According to DFT (r2SCAN), the (001) surface of VWB2 (I41md) has a surface energy of 3.3 J/m2.

At the DFT (PBEsol) level, the (101) surface of Co2Rh (Pnma) shows a surface energy of 2.5 J/m2.